Fe3As (P63/mmc) was studied in r²SCAN, where its bulk modulus equals 139 GPa.
AlCsS2 (C2/c) (fixed CsAlSe2 cell) was studied in HSE06, where its bulk modulus equals 9 GPa.
Within r²SCAN, NbAs2 (C2/m) (initial structure: C2) is found to have a bulk modulus of 135 GPa.
Within SevenNet-0 (machine-learned potential), Ir4VMg3 (R-3m) is found to have a bulk modulus of 207 GPa.